First-principles data

TASK predicts that LiHfNO [P-6m2] has a CBM effective mass of 0.53 m_0. GGA-PBEsol gives cubic HfPtSi [F-43m] a CBM effective mass of 1.05 m_0. SCAN+rVV10 predicts that cubic F6MnNbRb2 [Fm-3m] has a CBM effective mass of 0.47 m_0. HSE predicts that tetragonal ordered Sn0.375Si0.625 [I-42m] has a CBM effective mass of 0.26 m_0. SOGGA predicts that Na2Hf3ZrN6 [Cm] (remark: doubtful) has a CBM effective mass of 0.71 m_0. r2SCAN+D3(BJ) predicts that monoclinic O6Se2Si [P2_1/c] (remark: doubtful) has a CBM effective mass of 1.44 m_0. LAK gives monoclinic Cd2MgSe2Te2Zn [Cm] a CBM effective mass of 0.15 m_0. HSE predicts that rhombohedral CaCl6MgTl2 [R-3] has a CBM effective mass of 0.58 m_0. r²SCAN predicts that cubic FeLaO6Ra2 [Fm-3m] (remark: not the ground state) has a CBM effective mass of 1.10 m_0. HSE predicts that NaLaIn2Cl6 [R3] has a CBM effective mass of 0.79 m_0. HSE gives rhombohedral Ag3K3P2 [R-3m] a CBM effective mass of 0.32 m_0. GGA-PBEsol gives tetragonal Al2MgTe4 [I-4] (remark: doubtful) a CBM effective mass of 0.41 m_0. GGA-PBEsol gives trigonal IrRbS2 [P-3m1] a CBM effective mass of 0.42 m_0. GGA-PBEsol predicts that cubic BiKSr [F-43m] has a CBM effective mass of 0.14 m_0. OFR2 gives trigonal CdPb2S2Se [P-3m1] a CBM effective mass of 0.26 m_0. AK13 predicts that monoclinic ordered GeS0.6Te0.4 [C2/m] has a CBM effective mass of 0.19 m_0.